Calculated properties

With HISS, we obtain for Ta2NbWRu2 [#65] a density of states within about 0.2 eV of the Fermi energy of 0.306 states/eV per atom.
With hybrid DFT (HSE06), we obtain for the (010) surface of In3B2PAs4 [Imm2] (7.6 Å film) a density of states within about 0.2 eV of the Fermi energy of 0.080 states/eV per atom.
With HISS, we obtain for Mg4PdZn2 [#166] a density of states within about 0.2 eV of the Fermi energy of 0.262 states/eV per atom.
Calculations on Mg2In7 (10-10) [#162] (10.3 Å film) with hybrid DFT (HSE06) yield a density of states within about 0.2 eV of the Fermi energy of 0.392 states/eV per atom.
Calculations on Sc4ZrN4 [I4/m] with HISS yield a density of states within about 0.2 eV of the Fermi energy of 0.261 states/eV per atom.
With HISS, we obtain for Sr4Au2N (001) [#139] (15.7 Å film) (remark: doubtful) a density of states within about 0.2 eV of the Fermi energy of 0.441 states/eV per atom.
Calculations on orthorhombic PtGe (110) (9.4 Å film) with r²SCAN+SOC yield a density of states within about 0.2 eV of the Fermi energy of 0.408 states/eV per atom.
Calculations on Fe4PtNi (110) [#47] (6.2 Å film) with DFT-PBEsol (remark: doubtful) yield a density of states within about 0.2 eV of the Fermi energy of 1.195 states/eV per atom and a DOS spin polarization near EF of -73.97 %.
With hybrid DFT (HSE06), we obtain for PtAu (100) [#65] (8.3 Å film) (remark: doubtful) a density of states within about 0.2 eV of the Fermi energy of 0.509 states/eV per atom.
Calculations on HfZrN (11-20) [#156] (11.3 Å film) with DFT (r2SCAN) yield a density of states within about 0.2 eV of the Fermi energy of 0.645 states/eV per atom.
With vdW-DF-cx, we obtain for ScNi2P2 (100) [#139] (7.4 Å film) a density of states within about 0.2 eV of the Fermi energy of 0.534 states/eV per atom.
With DFT-PBEsol, we obtain for Mn2CoZn (110) [#99] (4.0 Å film) a density of states within about 0.2 eV of the Fermi energy of 1.252 states/eV per atom, a DOS spin polarization near EF of -27.34 % and a maximum spin magnetic moment on a single atom of 3.158 μB.
Calculations on LaPdAgSn2 (100) [#129] (4.6 Å film) with DFT (r2SCAN) yield a density of states within about 0.2 eV of the Fermi energy of 0.687 states/eV per atom.
Calculations on TaWSi4 (101) [#123] (12.0 Å film) with DFT-PBEsol yield a density of states within about 0.2 eV of the Fermi energy of 0.435 states/eV per atom.
Calculations on PdNi7 [#166] with DFT (r2SCAN) yield a density of states within about 0.2 eV of the Fermi energy of 1.241 states/eV per atom, a DOS spin polarization near EF of -75.94 % and a maximum spin magnetic moment on a single atom of 0.837 μB.
Calculations on the (100) surface of Pt8Al [I4/mmm] (12.4 Å film) with HSEsol yield a density of states within about 0.2 eV of the Fermi energy of 0.692 states/eV per atom.
Calculations on Pt2NiCuAl6 (010) [#8] (4.1 Å film) with GAM (remark: doubtful) yield a density of states within about 0.2 eV of the Fermi energy of 0.517 states/eV per atom.
Calculations on a (10-10) slab of Ni2InGa2 (about 11 Å thick (on the ordered crystal's own axes), with Pb for the outermost Ga) with DFT-PBEsol yield a density of states within about 0.2 eV of the Fermi energy of 0.550 states/eV per atom.
With r²SCAN+SOC, we obtain for Y2ZnIn (110) [#123] (12.7 Å film) a density of states within about 0.2 eV of the Fermi energy of 0.900 states/eV per atom.
With N12, we obtain for YPdNiIn [F-43m] a density of states within about 0.2 eV of the Fermi energy of 0.608 states/eV per atom and a Fermi-surface average of vF of 5.486 10⁵ m/s.
With hybrid DFT (HSE06), we obtain for MgYAuAg (110) [#216] (4.9 Å film) a density of states within about 0.2 eV of the Fermi energy of 0.779 states/eV per atom.
Calculations on LaTi2Ga4 [#139] with WC yield a density of states within about 0.2 eV of the Fermi energy of 0.887 states/eV per atom.
Calculations on AuNiBi2 (10-10) [#164] (15.0 Å film) with HSEsol+SOC (remark: doubtful) yield a density of states within about 0.2 eV of the Fermi energy of 0.367 states/eV per atom.
Calculations on a (001) film of TiTa2Ge6 (about 14 Å thick ({0001} on the underlying hexagonal axes), with Zr for the outermost Ta) with hybrid DFT (HSE06) yield a density of states within about 0.2 eV of the Fermi energy of 0.372 states/eV per atom.